We ran revTPSS on LiSScTe (Pmm2) and found that its ΔEf is -1.38 eV per atom.
When BaIn₄Sn₃ (P4/mmm) is calculated with GGA-PBE, the ΔEf is -0.17 eV per atom.
We ran GGA-PBE on Ag₃In₃PbSb (Pm) and found that its ΔEf is 0.03 eV per atom.
We ran PBEsol+D3 on 2H-AlAuO₂ and found that its ΔEf is -2.01 eV per atom.
We ran MACE-MPA-0 (machine-learned potential) on MoP (P63/mmc) and found that its ΔEf is -0.19 eV per atom.
We ran LDA on Al₅Cu₄Ni (C2/m) (remark: doubtful: it includes the strain energy of another functional's geometry) and found that its ΔEf is -0.31 eV per atom.
We ran MACE-MPA-0 (machine-learned potential) on MgSnN₂ (magnesium tin nitride) (Ima2) and found that its ΔEf is -0.01 eV per atom.
We ran r²SCAN on CP₂W₃ (R32) and found that its ΔEf is -0.16 eV per atom.
We ran r²SCAN on BeGa₂P₂S (P6̄m2) and found that its ΔEf is -0.10 eV per atom.
When CuO₂Zn (P3m1) is calculated with GGA-PBEsol, the ΔEf is -0.91 eV per atom.
We ran LDA on YScTa2O8 (P2) and found that its ΔEf is -3.61 eV per atom.
When ordered Ca₀.₅Sr₀.₅NbO₃ (P4/mmm) is calculated with PBE+rVV10L (remark: doubtful: it includes the strain energy of another functional's geometry), the ΔEf is -2.88 eV per atom.